Computed values

compound  case  theory  remark  Bader partial charge on the iron atom [e]  overall QTAIM (Bader) charge of the ligands [e]  distance the Fe atom is displaced outwards [Å]  bond length from the Fe atom to its nearest bonded surface atom [Å]  number of unbroken bonds between the Fe atom and the surface
FeF3(01-12) at its fivefold site  top Fe atom (originally bonded to 5 F) carrying 3 hfac (the surface has 3 F fewer), 1.33 nm² cell  r²SCAN+rVV10  a state may be metastable; crowded by its periodic images  2.00  -1.86  2.73  1.93  2